Simulation summary

According to r²SCAN, Ti<sub>3</sub>FeRu<sub>5</sub>Si<sub>3</sub> in Imm2, orthorhombic has an average distance from Ru to its 8 nearest neighbors of 2.568 Å.
At the GGA-PBEsol level, Mn<sub>2</sub>RuAl<sub>5</sub> in Imm2, orthorhombic shows an average distance from Ru to its 8 nearest neighbors of 2.538 Å.